Simulation summary

formula; symmetry; system; theory; remark; result
Ge2Sb2Te5; P-1; -; DFT (PBEsol); -; volume 30 A^3/atom
LuAlHfO₅ (lutetium aluminum hafnium oxide); #38; pressurized to 6 GPa; HSE06@PBE; -; calculated bandgap energy 5.7 eV
Ti3Ta2Ru4Cu; P4mm; -0.8% biaxial strain in the (001) plane; MACE-MPA-0 (machine-learned potential); -; "strain-induced change in total energy 1.528 meV/atom; average in-plane stress (σxx + σyy)/2 (tensile > 0) -2.063 GPa"
spinel cadmium thiochromite; #227; -; DFT-LDA; doubtful: it includes the strain energy of another functional's geometry; ΔEf -0.7 eV atom⁻¹
Sn₂CGe; #25; -; rev-vdW-DF2; doubtful: it relaxed to a cell whose proportions differ from the given one's by over 8%; volume 22 A^3/atom
L10 ZnPt; #123; -1.2% (001) biaxial strain; MACE-MPA-0 (machine-learned potential); without LO-TO splitting; highest optical phonon frequency at Γ 180 cm-1
Ti₃Nb₂N₅ (titanium niobium nitride); #71; (001) biaxial strain, ε∥ = +2%, ε⊥ = 0; DFT (PBEsol); -; "electronic density of states near the Fermi level (within about 0.2 eV) 0.472 states/eV per atom; average in-plane stress (σxx + σyy)/2 (tensile > 0) 13.19 GPa"
InGa₂AlAs₄ (indium gallium aluminum arsenide); #8; -; HSE06@PBE; -; calculated direct band gap 0.891 eV
Ga₇InPAs₇; #8; +2% (001) biaxial strain; DFT (PBE); -; "strain-induced change in total energy 6.786 meV/atom; average in-plane stress (σxx + σyy)/2 (tensile > 0) 2.298 GPa"
WSSe; #164; uniaxial strain ε = -1.5% along [112̄0]; GFN1-xTB (tight binding); -; lowest zone-centre optic mode frequency (negative when imaginary) 23.23 cm-1
Cd2Zn2S3Se; P3m1; +1.5% uniaxial strain along [0001], other dimensions held; DFT (PBEsol); -; calculated direct band gap 0.988 eV
VSnS4; P2/m; -1.6% uniaxial strain along [001]; DFT-LDA; -; volume 19 A^3/atom